Calculations on Ni2InSn2 (P3m1) with r2SCAN meta-GGA yield a D(E) averaged from about 0.2 eV below to about 0.2 eV above E_F of 0.472 states/eV per atom. With DFT (PBEsol), we obtain for EuCoZn3 (Pm-3m, cubic) a D(E) averaged from about 0.2 eV below to about 0.2 eV above E_F of 1.105 states/eV per atom, a near-E_F spin polarization of 61.76 % and a largest single-site spin moment (m_max) of 6.566 Bohr magnetons.